1. Sc2MgPd2 (P4/mbm): DFT-r2SCAN mean Bader effective charge Q_B of Sc 1.56 e, mean Bader effective charge Q_B of Mg 1.26 e, mean Bader effective charge Q_B of Pd -2.19 e
2. Pd₈BiTe₂ (Cm): DFT-r2SCAN mean Bader effective charge Q_B of Pd -0.16 e, mean Bader effective charge Q_B of Bi 0.59 e, mean Bader effective charge Q_B of Te 0.34 e